Computed values

| crystal | system | theory | remark | result |
|---|---|---|---|---|
| gaseous RuH2Cl2 | name: dichlorodihydridoruthenium | G0W0@ωB97X-D3(BJ)//ωB97X-D3(BJ) | not checked against measurements | electron binding energy of occupied level 13, numbered downward from the highest with degenerate levels taken together 14.9 eV; electron binding energy of occupied level 14, numbered downward from the highest with degenerate levels taken together 24.7 eV; electron binding energy of occupied level 15, numbered downward from the highest with degenerate levels taken together 25.2 eV |
| gaseous TiCl4(OH2) | name: aquatetrachlorotitanium | G0W0@ωB97X-D3(BJ)//ωB97X-D3(BJ) | not checked against measurements | electron binding energy of occupied level 13, numbered downward from the highest with degenerate levels taken together 25.2 eV; electron binding energy of occupied level 14, numbered downward from the highest with degenerate levels taken together 34.1 eV |
| gaseous NHCl | name: chlorohydridonitrogen | G0W0@ωB97X-D3(BJ)//ωB97X-D3(BJ) | not checked against measurements | electron binding energy of occupied level 13, numbered downward from the highest with degenerate levels taken together 30.0 eV |
| gaseous WO2(OtBu)2 | name: bis(tert-butoxo)dioxotungsten | G0W0@ωB97X-D3(BJ)//ωB97X-D3(BJ) | not checked against measurements | electron binding energy of occupied level 13, numbered downward from the highest with degenerate levels taken together 13.8 eV; electron binding energy of occupied level 14, numbered downward from the highest with degenerate levels taken together 13.9 eV; electron binding energy of occupied level 15, numbered downward from the highest with degenerate levels taken together 13.9 eV; electron binding energy of occupied level 16, numbered downward from the highest with degenerate levels taken together 14.4 eV; electron binding energy of occupied level 17, numbered downward from the highest with degenerate levels taken together 14.6 eV; electron binding energy of occupied level 18, numbered downward from the highest with degenerate levels taken together 15.9 eV |
| gaseous Cr(CO)5(N2) | name: pentacarbonyl(dinitrogen)chromium | G0W0@ωB97X-D3(BJ)//ωB97X-D3(BJ) | not checked against measurements | electron binding energy of occupied level 13, numbered downward from the highest with degenerate levels taken together 19.3 eV; electron binding energy of occupied level 14, numbered downward from the highest with degenerate levels taken together 20.3 eV; electron binding energy of occupied level 15, numbered downward from the highest with degenerate levels taken together 34.7 eV; electron binding energy of occupied level 16, numbered downward from the highest with degenerate levels taken together 35.0 eV |
| gaseous Co(allyl)(CO) | name: (allyl)(carbonyl)cobalt | G0W0@ωB97X-D3(BJ)//ωB97X-D3(BJ) | not checked against measurements | electron binding energy of occupied level 13, numbered downward from the highest with degenerate levels taken together 13.1 eV; electron binding energy of occupied level 14, numbered downward from the highest with degenerate levels taken together 14.6 eV; electron binding energy of occupied level 15, numbered downward from the highest with degenerate levels taken together 15.7 eV; electron binding energy of occupied level 16, numbered downward from the highest with degenerate levels taken together 16.0 eV; electron binding energy of occupied level 17, numbered downward from the highest with degenerate levels taken together 16.2 eV; electron binding energy of occupied level 18, numbered downward from the highest with degenerate levels taken together 16.2 eV |
| gaseous RhCl(CO)2 | name: dicarbonylchlororhodium | G0W0@ωB97X-D3(BJ)//ωB97X-D3(BJ) | not checked against measurements | electron binding energy of occupied level 13, numbered downward from the highest with degenerate levels taken together 23.7 eV; electron binding energy of occupied level 14, numbered downward from the highest with degenerate levels taken together 35.9 eV |
| gaseous CoCp(C2Me2) | name: (2-butyne)(cyclopentadienyl)cobalt | G0W0@ωB97X-D3(BJ)//ωB97X-D3(BJ) | not checked against measurements; a ground state's spin is unsure | electron binding energy of occupied level 13, numbered downward from the highest with degenerate levels taken together 10.4 eV; electron binding energy of occupied level 14, numbered downward from the highest with degenerate levels taken together 10.8 eV; electron binding energy of occupied level 15, numbered downward from the highest with degenerate levels taken together 11.5 eV; electron binding energy of occupied level 16, numbered downward from the highest with degenerate levels taken together 12.7 eV; electron binding energy of occupied level 17, numbered downward from the highest with degenerate levels taken together 12.7 eV; electron binding energy of occupied level 18, numbered downward from the highest with degenerate levels taken together 13.1 eV |
| gaseous BH(iPr)2 | name: diisopropylborane | G0W0@ωB97X-D3(BJ)//ωB97X-D3(BJ) | not checked against measurements | electron binding energy of occupied level 13, numbered downward from the highest with degenerate levels taken together 22.3 eV; electron binding energy of occupied level 14, numbered downward from the highest with degenerate levels taken together 24.8 eV |
| gaseous IF4 | name: iodine tetrafluoride | G0W0@ωB97X-D3(BJ)//ωB97X-D3(BJ) | not checked against measurements | electron binding energy of occupied level 13, numbered downward from the highest with degenerate levels taken together 25.5 eV; electron binding energy of occupied level 14, numbered downward from the highest with degenerate levels taken together 36.7 eV; electron binding energy of occupied level 15, numbered downward from the highest with degenerate levels taken together 37.3 eV; electron binding energy of occupied level 16, numbered downward from the highest with degenerate levels taken together 37.9 eV |
| gaseous TeO2Br | name: bromodioxotellurium | G0W0@ωB97X-D3(BJ)//ωB97X-D3(BJ) | not checked against measurements | electron binding energy of occupied level 13, numbered downward from the highest with degenerate levels taken together 14.6 eV; electron binding energy of occupied level 14, numbered downward from the highest with degenerate levels taken together 14.9 eV; electron binding energy of occupied level 15, numbered downward from the highest with degenerate levels taken together 19.3 eV; electron binding energy of occupied level 16, numbered downward from the highest with degenerate levels taken together 19.9 eV; electron binding energy of occupied level 17, numbered downward from the highest with degenerate levels taken together 25.3 eV; electron binding energy of occupied level 18, numbered downward from the highest with degenerate levels taken together 28.6 eV |
| gaseous Rh(hfac)(C2H4) | name: (ethylene)(hexafluoroacetylacetonato)rhodium | G0W0@ωB97X-D3(BJ)//ωB97X-D3(BJ) | not checked against measurements | electron binding energy of occupied level 13, numbered downward from the highest with degenerate levels taken together 15.3 eV; electron binding energy of occupied level 14, numbered downward from the highest with degenerate levels taken together 15.5 eV; electron binding energy of occupied level 15, numbered downward from the highest with degenerate levels taken together 16.0 eV; electron binding energy of occupied level 16, numbered downward from the highest with degenerate levels taken together 16.0 eV; electron binding energy of occupied level 17, numbered downward from the highest with degenerate levels taken together 16.4 eV; electron binding energy of occupied level 18, numbered downward from the highest with degenerate levels taken together 16.5 eV |